Calculated properties

At the DFT (r2SCAN) level, Al2GaSb3 (P3m1, #156) (at 8 GPa) (remark: without LO-TO splitting) shows a highest phonon wavenumber at q = 0 (without LO–TO splitting) of 372 1/cm. According to DFT (r2SCAN), Cd3TiRh4 (P4/mmm) (remark: without LO-TO splitting) has a highest phonon wavenumber at q = 0 (without LO–TO splitting) of 236 1/cm. According to DFT (r2SCAN), O2Ru (P4_2/mnm, #136) (-1.5% (001) biaxial strain) (remark: without LO-TO splitting) has a highest phonon wavenumber at q = 0 (without LO–TO splitting) of 750 1/cm. As measured, unstrained O2Ru (rutile, P42/mnm) has a highest zone-centre phonon of 716 cm⁻¹ (single crystal, B2g, highest of Raman-active modes only, Raman scattering). At the GFN1-xTB (tight binding) level, ordered Si0.5Ge0.125Sn0.375 (Pmm2, #25) (-0.8% (010) biaxial strain) (remark: without LO-TO splitting) shows a highest phonon wavenumber at q = 0 (without LO–TO splitting) of 480 1/cm. According to HISS, PtZn2Cu (Cmmm) (remark: without LO-TO splitting) has a highest phonon wavenumber at q = 0 (without LO–TO splitting) of 229 1/cm. At the GFN1-xTB (tight binding) level, B2NP (R3m, #160) (remark: without LO-TO splitting) shows a highest phonon wavenumber at q = 0 (without LO–TO splitting) of 1011 1/cm. At the optB88-vdW level, MgHg3S2Te2 (R3m) (+2% biaxial strain in the (0001) plane) (remark: without LO-TO splitting) shows a highest phonon wavenumber at q = 0 (without LO–TO splitting) of 268 1/cm. At the DFT-PBEsol level, MgIn2SnAs4 (I-42m) (+1% biaxial strain in the (001) plane) (remark: without LO-TO splitting) shows a highest phonon wavenumber at q = 0 (without LO–TO splitting) of 279 1/cm.